When CHOH* → HCO* + H* on Al/Ru-terminated RuAl(110) is calculated with harmonic transition-state theory on optB88-vdW//rev-vdW-DF2 (remark: the same calculation in rev-vdW-DF2 missed its lab check on barriers; further bonds break past the saddle), the log10 of the forward rate constant in s⁻¹ (200 °C) is 7.2, the log10 of the forward rate constant in s⁻¹ (300 °C) is 8.3, the log10 of the forward rate constant in s⁻¹ (400 °C) is 9.1 and the log10 of the backward rate constant in s⁻¹ (300 °C, per site at unit coverages) is -0.1.
When the reaction SiH3Cl* → SiH2Cl* + H* on Si-terminated IrSi(011) (axes b < a < c) precovered with 5.1 F per nm² (1.57 nm² cell) is calculated with rev-vdW-DF2 (remark: this method missed its lab check on clean surfaces' barriers), the reverse activation barrier from the separately adsorbed products is 1.33 eV.
We ran HSE06 on a defect pair of an Y substitutional on Hf and a H interstitial (Y(Hf)–H(i)) in monoclinic HfO2 (charge +1, spin 1/2, about C1 symmetry, nucleus: Hf with 7 O at 2.04 to 2.23 Å, 2.14 Å from the atom with the most spin) and found that its net spin on the atom (in its Voronoi cell) is -0.014 electrons, its net s spin on the atom (in its PAW sphere) is -0.001 electrons, its net p spin on the atom (in its PAW sphere) is -0.001 electrons and its net d spin on the atom (in its PAW sphere) is -0.015 electrons.
We ran r²SCAN with half a core hole on an O atom (neighbours Ga at 1.87 Å (which has 4 O), Ga at 1.88 Å (5 O), Ga at 1.89 Å (4 O); 2.45 Å from the defect) at an O vacancy (charge 0; the missing O was bonded to 2 Ga and 1 Zn; nearest metals Ga at 1.3 Å, Zn at 1.8 Å, Ga at 2.4 Å, Ga at 2.9 Å and Zn at 3.5 Å) in amorphous Ga-Zn-O with Ga:Zn = 5:1 (1 eV smearing, energy calibration from the experimental ZnO peak position) (remark: such values missed their lab check; a learned potential made the glass) and found that its onset of the O K-edge absorption (where the cross-section reaches 0.25 Mb) is 533.09 eV, its centroid of the O K-edge absorption (over 528 to 548 eV) is 539.27 eV, its peak energy of the O K-edge absorption (1st of 2 peaks) is 535.7 eV and its peak energy of the O K-edge absorption (2nd of 2 peaks) is 539.4 eV.
When the reaction S-H* + SiMe3(NMe2) → S-SiMe3* + HNMe2 (first ligand exchange) on zinc-blende ZnS(110), with one H2S for each top Zn, a third of them split into SH and H (1.22 nm² slab cell) is calculated with RPBE//r²SCAN+rVV10 (remark: r2SCAN+rVV10 missed its lab check on barriers; a barrierless path may exist; a higher saddle may lie on the way; a lower path may exist; the reference surface relaxed to a lower form; the saddle covers only a later part of the step; the saddle covers only part of the step), the reverse barrier (from the adsorbed products) is 1.14 eV.
We ran rev-vdW-DF2 on F loss from MoF5* to give MoF4* and F* on the Si-terminated (110) facet of Mo3Si already carrying 14.8 H adatoms per nm² (simulation cell of 1.35 nm² in the surface plane) (remark: the layer rearranges into a higher form than its reference, and a lower one may exist; further bonds break past the saddle) and found that its Mo-F distance in the transition state (breaking bond) is 2.91 Å, its magnitude of the transition state's imaginary frequency (rigid slab) is 63 cm-1, its net Bader charge on the adsorbate in the transition state is -2.40 e and its zero-point correction to the forward barrier is -0.02 eV.
We ran optB88-vdW on rev-vdW-DF2 geometries on an ordered monolayer of the carboxylic acid C7H6O2 (R-COOH → RCOO* + ½ H2, R = phenyl) on pristine (111) facet of Ir (remark: this kind of calculation missed its lab check) and found that its packing density with the lowest energy per molecule (out of 3.93, 4.49 and 5.24) is 3.93 molecules/nm².
When BH2OC(CH3)(CHC(CH3)(O))* → acac* + BH2* on Rh(111) (acac: acetylacetonate) is calculated with optB88-vdW//rev-vdW-DF2 (remark: the same calculation in rev-vdW-DF2 missed its lab check; a lower, chelated state may have been missed), the activation barrier from the adsorbed reactant is 0.51 eV.
When interstitial hydrogen in amorphous indium tungsten oxide (In:W = 5:1) (165-atom supercell, sample 2, EF at the CBM, referenced to ½H2) is calculated with DD-PBE0 (remark: a learned potential made the glass; the activation energy is too high, to judge by measurements on In-Ga-Zn oxides), the lowest formation energy plus long-range migration barrier (charge +1) is 0.99 eV.
When the Langmuir–Hinshelwood step Ni(CH2CHCH2)2* + H* → Ni(CH2CHCH2)* + CH3CHCH2* on the Ni-terminated (100) face of δ-Ni2Si (lattice parameters b < a < c) is calculated with RPBE//rev-vdW-DF2 (remark: this method puts whole depositions too far uphill), the reaction energy (each species adsorbed separately) is -0.82 eV.
We ran r2SCAN on Ga-site Ni impurity at the Lomer edge dislocation with P core in cubic GaP in F-43m (Burgers vector 1/2⟨110⟩, line along ⟨110⟩, glide plane (001), core structure: 5/7 ring, one defect per 15.4 Å of line) (remark: not checked against measurements; includes the potential of a charged line, which depends on the cell; the crystal between the cell's cores is strongly sheared) and found that its transition level above the bulk valence band (-1/-2, at the core) is 0.84 eV.
We ran HSE06 on r²SCAN geometries on an O atom (bonded to 3 Ga; 2.56 Å from the defect) at interstitial H (charge +1; as a hydroxyl; nearest metals Ga at 2.3 Å, Ga at 2.3 Å, Zn at 2.4 Å, Ga at 2.7 Å and Zn at 3.0 Å) in amorphous Ga-Zn-O with Ga:Zn = 1:1 (remark: such values missed their lab check; a learned potential made the glass; includes a lasting rearrangement of the glass) and found that its quadrupole coupling C_Q of ¹⁷O is 4.79 MHz.
We ran r²SCAN+rVV10 on HfCp(NMe2)3 adsorbed on hydroxylated wurtzite ZnO(0001), with 5.6 bridging OH per nm² (undissociated, 0.92 molecules/nm²) (remark: partly dissociated, with a bond stretched by over 18%; the slab has an unscreened polarization field; a bond of the surface opens) and found that its shortest bond from adsorbate Hf to surface O is 2.17 Å, its shortest bond from adsorbate N to surface Zn is 2.02 Å, its largest change in Hf-C bond length on adsorption is 1.461 Å, its largest change in Hf-N bond length on adsorption is 0.260 Å and its largest change in C-C bond length on adsorption is -0.029 Å.
When interstitial H near the interface of SiO2 on relaxed Si0.25Ge0.75(001) (1.5 Å into the amorphous SiO2 from interface 2, bonded to 1 O at charge +1, bonded to 1 Si at charge -1) is calculated with r2SCAN (remark: one site in one model; the H stays a proton, with its electrons on the stack's own atoms; its depth differs with its charge; the same calculation in HSE06 missed its lab check), the transition level above valence band of Si0.25Ge0.75 (0/-1) is 0.28 eV.
We ran r²SCAN+rVV10 on a wurtzite Zn0.67Mg0.33O(0001) film sandwiched between two Mo(110) electrodes under short-circuit boundary conditions (8 cation planes thick, ordered alloy with zigzag chains of the minority cation, bcc Mo strained to the film, single domain) (remark: not checked against measurements) and found that its mean out-of-plane polar cation-anion offset in the bulk is 0.61 Å.
We ran HSE06+rVV10 on r²SCAN+rVV10 geometries on single Ir atom on free-standing graphene with a six-atom vacancy (one ring removed) whose 6 edge atoms are substituted by O (remark: the same calculation in r2SCAN+rVV10 missed its lab check) and found that its energy relative to the free atom (at the transition state for passing through) is -0.11 eV.
We ran rev-vdW-DF2 on HfCp2Cl adsorbed on Si-terminated HfSi(210) (axes b < c < a) and found that its net Bader charge on the adsorbate is -0.19 e, its work function change on adsorption (one adsorbate per 2.14 nm²) is -0.48 eV and its highest harmonic wavenumber of the adsorbate is 3151 cm-1.
We ran r2SCAN on a Ga atom (neighbours O at 1.82, 1.86 and 1.86 Å; H at 1.65 Å; nearest metal In at 3.14 Å; 1.65 Å from the defect) at an O vacancy holding one H (charge +1; as H on metal; the missing O was bonded to 2 In, 1 Ga and 1 Zn; nearest metals Ga at 1.9 Å, In at 2.3 Å, Zn at 2.5 Å, In at 2.7 Å and In at 3.9 Å) in a-InGaZnO (In:Ga:Zn = 4:1:1) (remark: not checked against measurements; a learned potential made the glass; without the cell's charged background, about 0.2 eV higher per unit of positive charge; with the core hole its sign may differ) and found that its initial-state Ga 1s binding-energy shift (relative to its element's mean in the defect-free film) is 0.44 eV and its initial-state Ga 1s binding-energy shift (relative to the same atom without the defect) is 0.40 eV.
We ran harmonic transition-state theory on RPBE//rev-vdW-DF2 on the step WOCl4* + H* -> WOCl3* + HCl* on Si-terminated tetragonal WSi2(112) at 7.2 H per nm² precoverage (simulation cell of 1.24 nm² in the surface plane) (remark: the layer rearranges into a higher form than its reference, and a lower one may exist; the barrier may be too high, as the path starts above the reactants' lowest state; the barrier may be too low, as DFT didn't follow the whole path; DFT didn't follow the whole path; may be too fast, as any rise to the separated fragments isn't counted; further bonds break past the saddle) and found that its log10 of the forward rate constant in s⁻¹ (200 °C, per site at unit coverages) is -7.8, its log10 of the forward rate constant in s⁻¹ (300 °C, per site at unit coverages) is -4.1 and its log10 of the forward rate constant in s⁻¹ (400 °C, per site at unit coverages) is -1.5.
When the reaction Al(CH3)3(g) → Al(CH3)2* + CH3* (dissociative adsorption; Al(CH3)2 goes to the As atom and CH3 to the Ga atom) at two bonded surface atoms (bare Ga and bare As) on bare GaAs(111)A-(2×2) (1.66 nm² slab cell) is calculated with r²SCAN+rVV10, the Bader charge of the reacting Ga atom at the transition state is 0.86 e, the Bader charge of the reacting As atom at the transition state is -1.12 e, the Bader charge of the reacting Al atom at the transition state is 2.30 e and the Bader charge of the reacting C atom at the transition state is -0.49 e.
We ran rev-vdW-DF2 on CH3C(O)CHC(CH2)O* → CH3C(O)CHCCH2* + O* on Si-terminated PtSi(011) (b < a < c) with 15.8 Si nm⁻² preadsorbed (simulation cell of 1.58 nm² in the surface plane) (remark: the surface itself rearranges; the layer rearranges into a higher form than its reference, and a lower one may exist; the search may have missed a lower arrangement of the layer; the barrier may be too low, as DFT didn't follow the whole path) and found that its C-O distance in the transition state (breaking bond) is 2.33 Å, its magnitude of the transition state's imaginary frequency (rigid slab) is 133 cm-1, its net Bader charge on the adsorbate in the transition state is -3.00 e and its zero-point correction to the forward barrier is -0.06 eV.
When the reaction MoCp2Cl* + AlH3Cl* → MoHCp2Cl* + AlH2Cl* on Mo(110) is calculated with RPBE//rev-vdW-DF2 (remark: this method puts whole depositions too far uphill; an adsorbate's ring lies on the surface, and has nearly left its metal; a bond is so stretched that an adsorbate may be little more than its pieces), the reaction energy (each species adsorbed separately) is -0.49 eV.
We ran PBEsol on HSE06 geometries on a Nb substitutional on Al (Nb(Al)) in α-Al2O3 in R-3c (charge -1, spin 3/2, about C3 symmetry, nucleus: Nb with 6 O at 2.11 to 2.16 Å, part of the defect and with the most spin) (remark: transition-metal guests' couplings missed their lab check; the orbital term is left out, and may be large) and found that its axial ⁹³Nb hyperfine coupling b (A∥ = a + 2b) is 1.33 MHz.
We ran rev-vdW-DF2 on Zn_3 on Si(111):CH3, one CH3 per outermost Si atom (no chemical reaction with the support) (remark: the same calculation in r2SCAN+rVV10 missed its lab check; may include a change of the surface itself) and found that its energy of the heaped or upright form less the flat-lying form is 0.11 eV.
When an O atom (bonded to 4 In; 3.58 Å from the defect) at interstitial H (charge +1; as a hydroxyl; nearest metals In at 2.6 Å, In at 2.7 Å, In at 2.7 Å, In at 2.9 Å and In at 2.9 Å) in amorphous In2O3 is calculated with HSE06 on r²SCAN geometries (remark: such values missed their lab check; a learned potential made the glass), the quadrupole coupling C_Q of ¹⁷O is 1.35 MHz.
When cubic-phase TaN (100) surface, bare before adsorption, with 5.2 × 10¹⁴ H atoms/cm² adsorbed (lateral cell area of 0.77 nm²) is calculated with r²SCAN+rVV10 (remark: r2SCAN+rVV10's magnetism here may be an artefact; the slab may be too thin; the starting surface has a lower form), the work function is 5.11 eV and the change in work function from the unmodified surface is 1.99 eV.
When a Ti substitutional on Mg (Ti(Mg)) in periclase (MgO) (charge +1, spin 1/2, about D4h symmetry, nucleus: Ti with 6 O at 2.01 to 2.09 Å, part of the defect and with the most spin) is calculated with PBEsol on HSE06 geometries, the net spin on the atom (in its Voronoi cell) is 0.853 electrons.
We ran HSE06 on r²SCAN+rVV10 geometries on wurtzite AlN with C on 4.17% of the anion sites and O on 4.17% of the anion sites (stress-free, Al48C2N44O2 cell, lowest unconstrained path found for polarization reversal in 48 formula units) and found that its calculated band gap (at the transition state) is 4.6 eV.
When substitutional Zn at the Si site 3.3 Å below the Ni/Si-terminated NiSi(010) surface (cell edges b₀ < a₀ < c₀) is calculated with RPBE on rescaled rev-vdW-DF2 geometries (remark: the same calculation in rev-vdW-DF2 missed its lab check on pure metals), the substitution energy (Zn taken from solid Zn, Si returned to solid Si) is 0.61 eV and the segregation energy (from the like site 5.0 Å deep, negative if this site is favored) is -0.07 eV.
We ran HSE06 on an Y substitutional on Sn (Y(Sn)) in rutile SnO2 in P42/mnm (charge +1, spin 1, about C2v symmetry, nucleus: O with 2 Sn at 2.16 Å and 1 Y at 2.40 Å, with the most spin, mean of 2 alike) and found that its isotropic ¹⁷O hyperfine coupling a is -25.3 MHz, its axial ¹⁷O hyperfine coupling b (A∥ = a + 2b) is -65.3 MHz, its quadrupole coupling eQVzz/h of ¹⁷O is -14.0 MHz, its field-gradient asymmetry η is 0.42, its net spin on the atom (in its Voronoi cell) is 0.894 electrons and its net s spin on the atom (in its PAW sphere) is 0.013 electrons.
We ran r2SCAN on the O interstitial near the SiO2/4H-SiC(11-20) interface (on the a-SiO2 side, 0.6 Å from interface 1, bonds to Si: 2 at charge +2, 2 at charge -2) (remark: one site in one model; shallow levels aren't counted; its rebonding leaves an atom further out short of a bond; the defect moves or rebonds away from this site; its depth differs with its charge) and found that its stable charge with the Fermi level at the VBM of 4H-SiC is 2 e and its stable charge with the Fermi level at the CBM of 4H-SiC is -2 e.
We ran r²SCAN+rVV10 on a short-circuited W(110)/Hf0.5Zr0.5O2(001)/W(110) capacitor with a polar Pca2_1 film (film of 8 cation layers, cation-ordered alloy, lattice-matched bcc W, sharp interfaces and one domain, cubic fluorite as the P = 0 reference, first metal plane of the top electrode made of Ta, P up, toward the top interface) (remark: not checked against measurements) and found that its shift of the top interface's electron barrier from the unmodified interface's is -0.63 eV.